r2SCAN+SOC gives Au6Cu7 (R-3m) (remark: doubtful: it includes the strain energy of another functional's geometry) a ΔE_f of 0.0 eV/atom.

PET-MAD-S 1.6 (machine-learned potential) gives the neutral Ti_Rh defect in TiRh2Si (I4/mmm) (32-atom simulation cell, with respect to the elemental phases) a formation energy E_f of 1.3 eV.

DFT-PBEsol gives the Li2EuGeS4(1 0 0) surface (I-42m) (6.5 Å thick film) an electron affinity χ of 4.0 eV.

r2SCAN+D3(BJ) predicts that PH4Br (P4/nmm) has an atomic volume of 13 A^3/atom.

DFT-PBEsol gives the full-Heusler TiRu2Si(1 1 0) surface (10.5 Å thick film) a work function Φ of 4.4 eV.

DFT-PBEsol predicts that the neutral v_N defect (site 1 of 5) in InGa5N5As (Cm) (periodic cell with 36 atoms) has a DOS within ~0.4 eV of E_F of 0.130 states/eV per atom.

EV93 predicts that a (100) film of Ba2CdB2O6 (about 8 Å thick, with Sr for the outermost Ba) has a theoretical band gap E_g of 2.5 eV.

DFT (LDA) gives Ti3InN (C2/m) a DOS within ~0.4 eV of E_F of 0.718 states/eV per atom.

HISS gives ordered SiSe0.25S0.75 (C2) a theoretical band gap E_g of 1.1 eV.

DFT (LDA) predicts that the neutral H_i defect in UBiTe (P4/nmm) (24-atom simulation cell, with respect to the elemental phases) (remark: doubtful: it includes the strain energy of another functional's geometry) has a formation energy E_f of 0.0 eV.

r2SCAN+SOC predicts that Au3Cu2Ge (P4/mmm) (remark: doubtful: it includes the strain energy of another functional's geometry) has a ΔE_f of 0.1 eV/atom.

In the lab, undoped CdSnP2 (I-42d) shows a band gap of 1.23 eV (77 K, direct, A transition, photoluminescence). MS1 predicts that the Se_P defect in chalcopyrite cadmium tin phosphide (I-42d) (site fraction 1/16) has a theoretical maximum bandgap in the neighbourhood of the Fermi energy of 0.594 eV and a theoretical HOMO-LUMO energy gap ΔE_HL of 0.000 eV.

BEEF-vdW predicts that the Zn_Fe defect (next to 8 Fe) in D03 triiron aluminide (site fraction 1/24) has a DOS within ~0.4 eV of E_F of 0.953 states/eV per atom, a degree of spin polarisation around E_F of -48.02 % and a maximum atom-resolved spin moment of 2.455 Bohr magnetons.

DFT (r2SCAN) predicts that PbTi2O5 (Pmmn) has an atomic volume of 14 A^3/atom.

SevenNet-l3i5+D3(BJ) (machine-learned potential) gives Ba3Sr3TiO8 (C2/m) an atomic volume of 19 A^3/atom.

SG4 predicts that the NiSn6Bi(1 1 0) surface (C2/m) (10.3 Å thick film) (remark: doubtful: it includes the strain energy of another functional's geometry) has a surface energy per unit area of 0.6 J/m^2.

DFT (r2SCAN) gives Mg3La3PdAu2 (P-62m) a ΔE_f of -0.7 eV/atom.

MS1 predicts that a neutral Na-on-Sn antisite in Na2MnSnBr6 (R3) (40-atom cell, from the pure elements) (remark: doubtful: it includes the strain energy of another functional's geometry) has a formation energy E_f of -1.5 eV.

DFT (LDA) gives Nb2WSe2Te4 (P3m1) a DOS within ~0.4 eV of E_F of 0.634 states/eV per atom.

DFT-PBEsol gives a (110) film of MgIr4 (about 13 Å thick ({210} on the underlying cubic axes)) a unit-cell parameter a of 3.846 Å, a b-axis length of 8.609 Å, a mean distance to the closest neighbouring atom of 2.596 Å and a thickness between the outermost atoms of 11.58 Å.

r2SCAN+SOC gives the Nb2VAu2(0 0 1) surface (I4/mmm) (15.2 Å thick film) a DOS within ~0.2 eV of E_F of 0.760 states/eV per atom.

hybrid DFT (HSE06) predicts that the (11-20) surface of CoAuAgSn2 (P3m1) (8.7 Å film) (remark: doubtful: the cells may differ in a second way, such as a distortion that only some of them made, so their differences needn't come from the stated change) has a work function Φ of 4.3 eV.

r2SCAN+D3(BJ) gives the Ag4SiSe4(0 1 0) surface (Cm) (17.6 Å thick film) (remark: doubtful: it includes the strain energy of another functional's geometry) a surface energy per unit area of 0.4 J/m^2.

SCAN+rVV10 gives the neutral N_i defect in Sc5InN6 (Pmmm) (48-atom simulation cell, with respect to the elemental phases) (remark: doubtful: it includes the strain energy of another functional's geometry) a formation energy E_f of 3.6 eV.

r2SCAN+SOC predicts that Sr2PtZn (P21/m) has a theoretical band gap E_g of 0.0 eV.

DFT (r2SCAN) gives the neutral v_Ti defect (site 2 of 2) in ZrTi2SnS8 (P3m1) (36-atom simulation cell, with respect to the elemental phases) (remark: doubtful: it includes the strain energy of another functional's geometry) a formation energy E_f of 5.4 eV.

DFT (r2SCAN) gives BaRhPd2Ga4 (R-3m) an atomic volume of 19 A^3/atom.

HLE16 gives Mg2PbMnO6 (R3) a m_e* of 2.63 m0.

DFT (LDA) predicts that the MgZn2N2(11-20) surface (P-3m1) (5.0 Å thick film) has a work function Φ of 5.2 eV.

GW (G₀W₀@r2SCAN) predicts that the Sn_Bi defect (site 1 of 4) in bismuth monobromide (P-1) (site fraction 1/16) has a theoretical HOMO-LUMO energy gap ΔE_HL of 0.597 eV.

hybrid DFT (HSE06) predicts that the Fe_Cu defect in CeMn4Cu3O12 (Im-3) (site fraction 1/6) (remark: doubtful) has a net magnetic moment of the simulation cell (spin only) of 23.49 Bohr magnetons and a maximum atom-resolved spin moment of 3.334 Bohr magnetons.

BEEF-vdW predicts that the Pd_Rh defect in MnRh2S4 (I41/amd) (site fraction 1/8) has a theoretical maximum bandgap in the neighbourhood of the Fermi energy of 0.250 eV and a theoretical HOMO-LUMO energy gap ΔE_HL of 0.000 eV.